* Ti(NH)Cl₃(a) → TiCl₃(a) + NH(a), TiN(100), N/Ti termination: harmonic transition-state theory on RPBE//rev-vdW-DF2 log10 of the rate constant of the forward reaction in s⁻¹ at 200 °C -13.5, log10 of the rate constant of the forward reaction in s⁻¹ at 300 °C -8.9, log10 of the rate constant of the forward reaction in s⁻¹ at 400 °C -5.7, log10(k_rev/s⁻¹) at 300 °C, per site at unit coverages 4.5